formula & space group & lab value & functional & remark & formation enthalpy [eV/atom] \\
\hline
3R-silver aluminate & - & - & PBE & - & -1.98 \\
eitelite Na$_{2}$MgC$_{2}$O$_{6}$ & - & - & PBEsol & - & -1.96 \\
Mg$_{2}$Hg$_{3}$SeTe$_{4}$ & Imm2 & - & PBE & - & -0.51 \\
GeHfO$_{3}$ & Pm-3m & - & PBE & - & -2.25 \\
BaSrOTe & P4/mmm & - & LDA & - & -1.82 \\
WGeC$_{2}$ & P3m1 & - & PBEsol & - & 0.53 \\
hexagonal Ni$_{2}$In & - & - & PBEsol & - & -0.04 \\
delta-hafnium nitride & - & formation enthalpy = -88.2 kcal/mol (B1, 298 K) & LDA & - & -2.19 \\
PdPt$_{5}$ & P-6m2 & - & AM05 & - & 0.05 \\
TaNbHf$_{3}$Mn & R3m & - & LDA & doubtful: it includes the strain energy of another functional's geometry & 0.18 \\
Pd$_{2}$Ni$_{2}$SiGe$_{3}$ & Pm & - & r²SCAN & - & -0.36 \\
BaRh$_{2}$B$_{2}$ & I4/mmm & - & RPBE & doubtful: it includes the strain energy of another functional's geometry & -0.51 \\